formula & symmetry & theory & calculated E_gap [eV] & lab value \\
\hline
BePdS2 & P42/mmc & HSE06 & 1.66 & - \\
GaSnO(BO3) & Pmn21 & HSE06 & 3.77 & - \\
CaBi2Cl2 & R-3m & rev-vdW-DF2 & 0.44 & - \\
defect chalcopyrite ZnGa2Te4 & I-4 & DD-r²SCANH with spin-orbit coupling & 1.63 & band gap 1.35 eV (defect chalcopyrite, 298 K) \\
Cs3Ta(O2)4 & I-42m & HSE06 & 5.53 & - \\
KLiHfSe3 & Cmcm & HSE06 & 1.89 & - \\
BaNbO2N & Pmma & HSE06 & 1.13 & BaNbO2N (Pm-3m): optical gap 1.82 eV (powder, 298 K, absorption onset, UV-Vis reflectance) \\
K2CuSb & Cmcm & HSE06 & 1.76 & - \\
Cs2PbF4 & Aea2 & HSE06 & 5.07 & - \\
P2Se2S & C2 & r²SCAN+rVV10 & 1.43 & - \\
InAl2N3 & Cmc21 & HSE06 & 3.55 & - \\
NaPS3 & Pm & r²SCAN+rVV10 & 0.52 & - \\
BaZnTiO4 & P1 & r2SCAN & 4.29 & - \\
Ge5Sb2Se8 & Cm & r²SCAN+rVV10 & 0.35 & - \\
ScCuCdP2 & P3m1 & HSE06 with spin-orbit coupling & 0.11 & - \\
Na2HgGeO4 & I-4 & HSE06 & 2.95 & - \\
LuAsO4 & I41/amd & DD-r²SCANH with spin-orbit coupling & 7.59 & - \\
Sc2TcH2 & I4/mmm & PBE & 0.00 & - \\
TlF & P-421m & r²SCAN+rVV10 & 3.11 & - \\
Na2PdO3 & C2/m & HSE06 & 2.75 & - \\
NaBO2 & P21/c & HSE06 & 6.41 & - \\
NaAuZn2 & Fm-3m & r2SCAN & 0.00 & - \\
AsOBr & P21/c & HSE06 & 2.85 & - \\
SrSnN2 & P63/mmc & HSE06 & 2.07 & - \\